Computed values

We ran PBEsol on Si: silicon with 1 Cu and 2 H added, and 1 Si removed, in charge state −1, structure abd01a and found that its energy from the start is 0.01 eV.